Calculated properties

We ran DFT (PBEsol) on a (001) slab of ZnMg₂O₃ [C2/m] (11.3 Å thick film) and found that its IP is 5.6 eV.
When a free-standing 2D crystal of rhombohedral chromium trichloride [R3̄] (N = 2 layers) is calculated with DFT (r2SCAN), the IP is 7.3 eV.
We ran hybrid DFT (HSE06) on a (010) slab of wolframite-type magnesium tungsten oxide [P2/c] (17.3 Å thick film) and found that its IP is 8.1 eV.
We ran DFT (PBE) on a (112̄0)-oriented slab of Cd₂PCl (~9 Å thick, indexed on the ordered crystal's axes) and found that its IP is 5.3 eV.
We ran HSE06@PBE on the (010) surface of CaZrS3 [Pnma] (5.5 Å film) and found that its IP is 6.7 eV.
When a (112̄0) slab of Zn₃SSe₂ [P3m1] (8.0 Å thick film) is calculated with PBEsol+D3(BJ), the IP is 6.0 eV.
When a free-standing 2D crystal of Bi₂Sb₂SeTe₅ [Pm] (1L nanosheet) is calculated with PBE+D3(BJ) (remark: doubtful), the IP is 5.1 eV.
When a (112̄0) slab of Al₂O₃ (aluminium oxide) [R3m] (6.0 Å thick film) is calculated with DFT (LDA), the IP is 7.1 eV.
We ran optB86b-vdW on the (100) surface of HPbOBr [Pnma] (10.9 Å film) and found that its IP is 6.7 eV.
When a (101̄0) slab of NiAs-type magnesium telluride [P6₃/mmc] (14.7 Å thick film) is calculated with AM05, the IP is 5.6 eV.
In the lab, ZnTe (phase not stated) shows an ionisation energy of 5.76 eV (photothreshold). We ran DFT (LDA) on a (112̄0) slab of wurtzite zinc telluride (8.6 Å thick film) and found that its IP is 5.6 eV.
We ran rev-vdW-DF2 on a free-standing 2D crystal of WSSe (remark: doubtful) and found that its IP is 5.2 eV.